| formula | space group | system | method | remark | result |
|---|---|---|---|---|---|
| Cs3H2F | I4/mmm | - | PBEsol | - | θ_D from elastic constants 157.3 K |
| Cr2ZnC | P63/mmc | - | PBEsol | - | density of states N(E) averaged over approximately E_F ± 0.4 eV 0.837 states/eV per atom |
| Sn2Hf2Ge4SO15 | Cm | close pair | HSE12+SOC | doubtful: the cells may differ in a second way, such as a distortion that only some of them made, so their differences needn't come from the stated change | calculated widest gap in the density of states around E_F 2.816 eV; calculated HOMO-LUMO gap 2.816 eV |
| Co3Cu5 intermetallic | R-3m | - | MACE-MPA-0 (machine-learned potential) | - | frequency of the lowest Γ-point optical mode (negative values denote imaginary frequencies) 45.09 cm^-1 |
| ordered Cd0.5Hg0.5Te | - | (001) surface slab, about 12 Å thick (on the ordered crystal's own axes) | WC | - | E_vac − E_VBM 4.79 eV |
| (100) Si2CGe surface | C2 | 6.9 Å film | LDA | - | E_vac − E_VBM 5.01 eV |
| CaPd2Zn2 | I4/mmm | (100) surface, 8.2 Å film | r²SCAN | - | calculated energy gap 0.00 eV |
| PtPdSi2 (platinum palladium silicide) | Pmc21 | Ge substitutional on Si (next to 2 Pd, 4 Pt and 2 Si), 25% Ge | SCAN | - | density of states N(E) averaged over approximately E_F ± 0.4 eV 0.242 states/eV per atom |
| Zr4FeCo | I422 | Mo substituting for Zr, 1 in 16 | r²SCAN | - | substitution energy E_sub 0.89 eV |
| BaBiSe3 (barium bismuth selenide) | P-1 | neutral Ba self-interstitial, 30-atom cell, from the pure elements | SCAN+rVV10 | doubtful: it includes the strain energy of another functional's geometry | E_form -1.64 eV |
| K3H2GeNO3 | P-1 | neutral vacant N site, 40-atom cell | PBEsol | - | M_tot per cell 0.926 μB; max. atomic spin moment m_s 0.030 μB |
| FeSbTe | Pnma | - | HSE06 | not the ground state; doubtful: it relaxed to a cell whose proportions differ from the given one's by over 8% | formation enthalpy 0.02 eV per atom |
| NbPt4Pd2 intermetallic | - | (110) surface slab, about 11 Å thick (on the ordered crystal's own axes) | r²SCAN | - | work function φ 5.08 eV |
| Ti2ZrNi4Si4 (titanium zirconium nickel silicide) | Immm | - | PBEsol | - | formation enthalpy -0.91 eV per atom |
| Y3NiIn5 | P-62m | (10-10) surface, 19.1 Å film | vdW-DF-cx | doubtful: it includes the strain energy of another functional's geometry | γ_surf 1.20 J/m^2 |
| CsYMnBr6 (cesium yttrium manganese bromide) | P312 | - | EV93 | doubtful | reciprocal of the direction-averaged inverse hole effective mass 4.757 m₀ |
| Ca2PdAu intermetallic | - | (010) surface slab, about 9 Å thick (on the ordered crystal's own axes), with Zn for the outermost Au | LDA | - | work function φ 2.60 eV |
| VTeI | P21/m | sheet, 1 layer | HSEsol | - | max. atomic spin moment m_s 2.223 μB |
| Y5Sn3 intermetallic | P63/mcm | Lu substitutional on Y (15-fold site), 1 in 20 | r²SCAN | - | unit cell dimension a 8.946 Å; c 6.588 Å; average distance from the impurity site to the 15 nearest atoms 3.664 Å; per-atom volume change ΔV/V_0 -0.366 % |
| CoSn2 | - | (100) film, about 13 Å thick, with Sc for the outermost Sn | HSE06 | - | calculated energy gap 0.00 eV |
| CoIrPt4Al8 intermetallic | C2/m | - | LDA | - | density of states N(E) averaged over approximately E_F ± 0.4 eV 0.208 states/eV per atom |
| GaIn3PSb3 | R3m | Te substitutional on P, 1 in 4 | r²SCAN | - | density of states N(E) averaged over approximately E_F ± 0.4 eV 0.132 states/eV per atom |
| SrCaAuSi3 (strontium calcium gold silicide) | Fmmm | neutral Sr on the Ca site, 24-atom cell, from the pure elements | PET-OMat-S (machine-learned potential) | - | E_form 0.01 eV |
| Ti6InBi intermetallic | Pm-3 | neutral Bi on the Ti site, 32-atom cell, from the pure elements | r2SCAN+D3(BJ)-ATM | - | E_form 0.73 eV |
| Ba5Al6 intermetallic | P-6m2 | Rb substitutional on Ba (5-fold site), 1 in 15 | r2SCAN+D3(BJ) | - | density of states N(E) averaged over approximately E_F ± 0.4 eV 0.608 states/eV per atom |
| Ta3W2 intermetallic | I4/mmm | - | LDA | - | density of states N(E) averaged over approximately E_F ± 0.4 eV 0.908 states/eV per atom |
| Nb2Zn3Ga intermetallic | R-3m | Sc substitutional on Nb, 1 in 8 | r2SCAN+SOC | - | density of states N(E) averaged over approximately E_F ± 0.4 eV 0.458 states/eV per atom |
| TlBO3 | R-3c | - | MACE-MPA-0 (machine-learned potential) | - | polycrystalline shear modulus in the Voigt-Reuss-Hill approximation 40.17 GPa; polycrystalline Young's modulus (Hill) 107.0 GPa; elastic stiffness constant C11 195.7 GPa; elastic stiffness constant C12 99.53 GPa; elastic stiffness constant C13 72.17 GPa; elastic stiffness constant C33 121.1 GPa |
| Ta3TiCu3 | P-6m2 | - | PBEsol | - | density of states N(E) averaged over approximately E_F ± 0.4 eV 0.915 states/eV per atom; polycrystalline shear modulus in the Voigt-Reuss-Hill approximation 84.82 GPa; polycrystalline Young's modulus (Hill) 221.2 GPa; ω_max(Γ) of the simulation cell 303.9 cm^-1; Ta4Cu3–Ti4Cu3 mixing energy (P6/mmm endmembers as reference) 8.133 meV atom⁻¹; Poisson's ratio (Voigt–Reuss–Hill average) 0.304 |
| Y2Au intermetallic | Pnma | (001) facet, 13.3 Å film | LDA | - | calculated energy gap 0.00 eV |
| Ca2Pd9Bi intermetallic | P4/mmm | neutral vacant Pd site (site 2 of 4), 24-atom cell, from the pure elements | PBEsol | - | E_form 0.96 eV |
| MgHfAs2 | R3m | Bi substituting for As (site 1 of 2), 1 in 32 | r²SCAN | - | substitution energy E_sub 1.86 eV |